Computed values

Within r²SCAN, Li2RhIn (F-43m) is found to have an ω_max of 407 1/cm, an average phonon frequency of 225 1/cm, a Debye temperature from the mean lattice vibrational frequency of 431 K, a max. phononic bandgap width of 100 1/cm, a ZPE of 41.8 meV atom⁻¹ and a specific isochoric heat capacity cv at T = 298 K of 0.383 J/(g K).

Within r2SCAN+rVV10, Ba3Mg2As4 (C2/m) (remark: may be too low, without LO-TO splitting) is found to have an ω_max of 289 1/cm.

RbLiNpCl6 (P-31c) was studied in r2SCAN+rVV10, where its ω_max equals 328 1/cm, its average phonon frequency equals 144 1/cm, its Debye temperature from the mean lattice vibrational frequency equals 275 K, its max. phononic bandgap width equals 21 1/cm, its ZPE equals 26.7 meV atom⁻¹ and its specific isochoric heat capacity cv at T = 298 K equals 0.392 J/(g K).

Ag2NiRhF8 (P2/m) was studied in r2SCAN+U (remark: may be too low, without LO-TO splitting), where its ω_max equals 519 1/cm.